compound  space group  case  method  remark  result
Y3Os8B6  Fmmm  r2SCAN-relaxed structure, a < b < c  r2SCAN  -  resistivity–mean free path product for transport along a, constant-λ approximation 15.1 ×10⁻¹⁶ Ω m²; ρ₀λ product along b (constant mean free path approximation) 17.1 ×10⁻¹⁶ Ω m²; ρ₀λ product along c (constant mean free path approximation) 15.1 ×10⁻¹⁶ Ω m²; ρ·λ (constant-MFP model, with ρ taken as 3/Tr σ) 15.7 ×10⁻¹⁶ Ω m²
ZrCoP  Pnma  DFT-r2SCAN optimised structure, b0 < a0 < c0  HSE06  its Fermi surface is small, so slight doping could change this greatly  resistivity–mean free path product for transport along a, constant-λ approximation 224 ×10⁻¹⁶ Ω m²; ρ₀λ product along b (constant mean free path approximation) 104 ×10⁻¹⁶ Ω m²; ρ₀λ product along c (constant mean free path approximation) 184 ×10⁻¹⁶ Ω m²; ρ·λ (constant-MFP model, with ρ taken as 3/Tr σ) 154 ×10⁻¹⁶ Ω m²
gamma-TiH  P42/mmc  DFT-r2SCAN optimised crystal structure  r2SCAN  the lattice has imaginary phonons at 295 K in one or more functionals  resistivity–mean free path product for transport along a, constant-λ approximation 24.5 ×10⁻¹⁶ Ω m²; ρ₀λ product along c (constant mean free path approximation) 8.58 ×10⁻¹⁶ Ω m²; ρ·λ (constant-MFP model, with ρ taken as 3/Tr σ) 15.1 ×10⁻¹⁶ Ω m²
C49 HfSi2  -  -  HSE06  not checked against measurements  resistivity–mean free path product for transport along a, constant-λ approximation 20.0 ×10⁻¹⁶ Ω m²; ρ₀λ product along b (constant mean free path approximation) 41.6 ×10⁻¹⁶ Ω m²; ρ₀λ product along c (constant mean free path approximation) 16.5 ×10⁻¹⁶ Ω m²; directionally averaged resistivity–mean free path product, constant-λ approximation 22.3 ×10⁻¹⁶ Ω m²
La2Ni2I  P-6m2  r2SCAN structure  PBEsol  without dispersion, so weakly bound layers or chains may lie too far apart  resistivity–mean free path product for transport along a, constant-λ approximation 17.5 ×10⁻¹⁶ Ω m²; ρ₀λ product along c (constant mean free path approximation) 51.7 ×10⁻¹⁶ Ω m²; ρ·λ (constant-MFP model, with ρ taken as 3/Tr σ) 22.4 ×10⁻¹⁶ Ω m²
Sr2Cu6P5  I4/mmm  r2SCAN structure  HSE06  -  resistivity–mean free path product for transport along a, constant-λ approximation 30.9 ×10⁻¹⁶ Ω m²; ρ₀λ product along c (constant mean free path approximation) 44.8 ×10⁻¹⁶ Ω m²; ρ·λ (constant-MFP model, with ρ taken as 3/Tr σ) 34.5 ×10⁻¹⁶ Ω m²
Li9Al4  C2/m  r2SCAN-relaxed structure, b < c < a  LAK  -  ρ·λ (constant-MFP model, with ρ taken as 3/Tr σ) 21.6 ×10⁻¹⁶ Ω m²
Zr6CoAs2  P-62m  r2SCAN structure  PBEsol  -  resistivity–mean free path product for transport along a, constant-λ approximation 29.4 ×10⁻¹⁶ Ω m²; ρ₀λ product along c (constant mean free path approximation) 7.45 ×10⁻¹⁶ Ω m²; ρ·λ (constant-MFP model, with ρ taken as 3/Tr σ) 14.8 ×10⁻¹⁶ Ω m²
CsCl-type RuSi  Pm-3m  -  LAK  not checked against measurements  ρλ at constant λ 17.3 ×10⁻¹⁶ Ω m²
LaRhIn  P-62m  DFT-r2SCAN optimised crystal structure  r2SCAN+SOC  -  resistivity–mean free path product for transport along a, constant-λ approximation 23.7 ×10⁻¹⁶ Ω m²; ρ₀λ product along c (constant mean free path approximation) 12.2 ×10⁻¹⁶ Ω m²; ρ·λ (constant-MFP model, with ρ taken as 3/Tr σ) 18.1 ×10⁻¹⁶ Ω m²
LiCa2Ge3  Pnnm  r²SCAN meta-GGA geometry, axes labelled b, a, c from longest to shortest  r2SCAN  -  resistivity–mean free path product for transport along a, constant-λ approximation 74.7 ×10⁻¹⁶ Ω m²; ρ₀λ product along b (constant mean free path approximation) 686 ×10⁻¹⁶ Ω m²; ρ₀λ product along c (constant mean free path approximation) 18.0 ×10⁻¹⁶ Ω m²; ρ·λ (constant-MFP model, with ρ taken as 3/Tr σ) 42.7 ×10⁻¹⁶ Ω m²
Ca3AuN  Pm-3m  r2SCAN structure  HSE06  -  ρλ at constant λ 20.0 ×10⁻¹⁶ Ω m²
Th3P4-type La3Se4  -  DFT-r2SCAN optimised crystal structure  HSE06  without dispersion, so weakly bound layers or chains may lie too far apart  ρλ at constant λ 25.5 ×10⁻¹⁶ Ω m²
Zr2Ni12P7  P-6  DFT-r2SCAN optimised crystal structure  LAK  -  resistivity–mean free path product for transport along a, constant-λ approximation 58.9 ×10⁻¹⁶ Ω m²; ρ₀λ product along c (constant mean free path approximation) 23.3 ×10⁻¹⁶ Ω m²; ρ·λ (constant-MFP model, with ρ taken as 3/Tr σ) 39.0 ×10⁻¹⁶ Ω m²
CaZn2Al2  I4/mmm  -  LAK  not checked against measurements  resistivity–mean free path product for transport along a, constant-λ approximation 11.4 ×10⁻¹⁶ Ω m²; ρ₀λ product along c (constant mean free path approximation) 12.6 ×10⁻¹⁶ Ω m²; directionally averaged resistivity–mean free path product, constant-λ approximation 11.7 ×10⁻¹⁶ Ω m²
Nb5Ni4P4  I4/m  DFT-r2SCAN optimised crystal structure  LAK  -  resistivity–mean free path product for transport along a, constant-λ approximation 25.0 ×10⁻¹⁶ Ω m²; ρ₀λ product along c (constant mean free path approximation) 21.2 ×10⁻¹⁶ Ω m²; ρ·λ (constant-MFP model, with ρ taken as 3/Tr σ) 23.6 ×10⁻¹⁶ Ω m²
CaSb2  P21/m  DFT-r2SCAN optimised structure, b0 < a0 < c0  PBEsol  without dispersion, so weakly bound layers or chains may lie too far apart  ρ·λ (constant-MFP model, with ρ taken as 3/Tr σ) 49.5 ×10⁻¹⁶ Ω m²
Mo6SbS8  R-3  r2SCAN structure  HSE06  -  resistivity–mean free path product for transport along a, constant-λ approximation 71.5 ×10⁻¹⁶ Ω m²; ρ₀λ product along c (constant mean free path approximation) 26.0 ×10⁻¹⁶ Ω m²; ρ·λ (constant-MFP model, with ρ taken as 3/Tr σ) 45.2 ×10⁻¹⁶ Ω m²
LiZrSe2  P-3m1  DFT-r2SCAN optimised crystal structure  HSE06  the lattice has imaginary phonons at 295 K in one or more functionals  resistivity–mean free path product for transport along a, constant-λ approximation 12.7 ×10⁻¹⁶ Ω m²; ρ₀λ product along c (constant mean free path approximation) 111 ×10⁻¹⁶ Ω m²; ρ·λ (constant-MFP model, with ρ taken as 3/Tr σ) 18.0 ×10⁻¹⁶ Ω m²
La2Cu2In  P4/mbm  DFT-r2SCAN optimised crystal structure  r2SCAN+SOC  -  resistivity–mean free path product for transport along a, constant-λ approximation 22.1 ×10⁻¹⁶ Ω m²; ρ₀λ product along c (constant mean free path approximation) 13.8 ×10⁻¹⁶ Ω m²; ρ·λ (constant-MFP model, with ρ taken as 3/Tr σ) 18.4 ×10⁻¹⁶ Ω m²
La3Pt3Bi4  I-43d  r2SCAN structure  LAK  without dispersion, so weakly bound layers or chains may lie too far apart  ρλ at constant λ 40.3 ×10⁻¹⁶ Ω m²
antiperovskite Y3InC  -  DFT-r2SCAN optimised crystal structure  LAK  its Fermi surface is small, so slight doping could change this greatly  ρλ at constant λ 221 ×10⁻¹⁶ Ω m²
D023 Pd3Tl  -  DFT-r2SCAN optimised crystal structure  HSE06  -  resistivity–mean free path product for transport along a, constant-λ approximation 34.5 ×10⁻¹⁶ Ω m²; ρ₀λ product along c (constant mean free path approximation) 37.3 ×10⁻¹⁶ Ω m²; ρ·λ (constant-MFP model, with ρ taken as 3/Tr σ) 35.4 ×10⁻¹⁶ Ω m²
Cs7O  P-6m2  DFT-r2SCAN optimised crystal structure  r2SCAN  -  resistivity–mean free path product for transport along a, constant-λ approximation 67.7 ×10⁻¹⁶ Ω m²; ρ₀λ product along c (constant mean free path approximation) 68.4 ×10⁻¹⁶ Ω m²; ρ·λ (constant-MFP model, with ρ taken as 3/Tr σ) 67.9 ×10⁻¹⁶ Ω m²
γ-TiAl  P4/mmm  -  PBEsol  not checked against measurements  resistivity–mean free path product for transport along a, constant-λ approximation 8.04 ×10⁻¹⁶ Ω m²; ρ₀λ product along c (constant mean free path approximation) 10.1 ×10⁻¹⁶ Ω m²; directionally averaged resistivity–mean free path product, constant-λ approximation 8.63 ×10⁻¹⁶ Ω m²
AuAl  P21/m  r2SCAN structure, axes b < a < c  PBEsol  -  ρ·λ (constant-MFP model, with ρ taken as 3/Tr σ) 13.2 ×10⁻¹⁶ Ω m²
YRh3C  Pm-3m  DFT-r2SCAN optimised crystal structure  PBEsol  -  ρλ at constant λ 74.5 ×10⁻¹⁶ Ω m²
Hf5CuSb3  P63/mcm  DFT-r2SCAN optimised crystal structure  PBEsol  -  resistivity–mean free path product for transport along a, constant-λ approximation 37.9 ×10⁻¹⁶ Ω m²; ρ₀λ product along c (constant mean free path approximation) 12.3 ×10⁻¹⁶ Ω m²; ρ·λ (constant-MFP model, with ρ taken as 3/Tr σ) 22.4 ×10⁻¹⁶ Ω m²
C14 ZrOs2  -  DFT-r2SCAN optimised crystal structure  HSE06  -  resistivity–mean free path product for transport along a, constant-λ approximation 21.1 ×10⁻¹⁶ Ω m²; ρ₀λ product along c (constant mean free path approximation) 11.7 ×10⁻¹⁶ Ω m²; ρ·λ (constant-MFP model, with ρ taken as 3/Tr σ) 16.7 ×10⁻¹⁶ Ω m²
HfCo2Si2  I4/mmm  DFT-r2SCAN optimised crystal structure  r2SCAN+SOC  -  resistivity–mean free path product for transport along a, constant-λ approximation 17.2 ×10⁻¹⁶ Ω m²; ρ₀λ product along c (constant mean free path approximation) 8.58 ×10⁻¹⁶ Ω m²; ρ·λ (constant-MFP model, with ρ taken as 3/Tr σ) 12.9 ×10⁻¹⁶ Ω m²
YRu2Si2  I4/mmm  DFT-r2SCAN optimised crystal structure  LAK  -  resistivity–mean free path product for transport along a, constant-λ approximation 15.7 ×10⁻¹⁶ Ω m²; ρ₀λ product along c (constant mean free path approximation) 9.91 ×10⁻¹⁶ Ω m²; ρ·λ (constant-MFP model, with ρ taken as 3/Tr σ) 13.1 ×10⁻¹⁶ Ω m²
Y2Ir3Si5  Ibam  r²SCAN meta-GGA geometry, axes labelled b, a, c from longest to shortest  r2SCAN  -  resistivity–mean free path product for transport along a, constant-λ approximation 36.4 ×10⁻¹⁶ Ω m²; ρ₀λ product along b (constant mean free path approximation) 31.5 ×10⁻¹⁶ Ω m²; ρ₀λ product along c (constant mean free path approximation) 23.4 ×10⁻¹⁶ Ω m²; ρ·λ (constant-MFP model, with ρ taken as 3/Tr σ) 29.4 ×10⁻¹⁶ Ω m²